DFT results

rock-salt silver chloride(001) surface (Fm-3m), 11.2 Å thick layer / DFT (PBEsol) / electron affinity: 4.67 eV; vs experimental value: AgCl (Fm-3m): electron affinity = 3 eV
Hg₂SSe(10-10) surface (P6₃mc), 7.5 Å thick layer / DFT (LDA) / electron affinity: 5.21 eV